DFT results

Within GGA-PBEsol, monoclinic UCs$_2$O$_2$I$_4$ (space group #12) (remark: without LO-TO splitting) is found to have a highest Γ-point phonon frequency of 897 1/cm.
CsRbLiSb (space group P21/m) was studied in r2SCAN meta-GGA, where its V/N equals 41.4 Å3/atom.
Within r2SCAN meta-GGA, rhombohedral GaRu$_2$Mn (space group #166) is found to have a V/N of 13.2 Å3/atom.
Within r2SCAN meta-GGA, monoclinic ZnCdCs$_4$Ge$_2$ (space group #12) is found to have a theoretical min. direct gap of 0.587 eV.
tetragonal Ir$_3$Co (space group #139) was studied in HSE06 hybrid DFT, where its net magnetization equals 0.68 μB per atom.
Within PET-OMat-S (machine-learned potential), orthorhombic CdPdMnTi (space group #47) (remark: doubtful: it relaxed to a cell whose proportions differ from the given one's by over 8%) is found to have a V/N of 15.8 Å3/atom.
Zr8Pt4Zn3Hg (space group Immm) was studied in DFT-LDA (remark: doubtful: it includes the strain energy of another functional's geometry), where its formation energy equals -0.66 eV atom⁻¹.
Lu2Cu2SrPbTe6 (space group Amm2) was studied in GGA-PBEsol (remark: without LO-TO splitting), where its highest Γ-point phonon frequency equals 157 1/cm.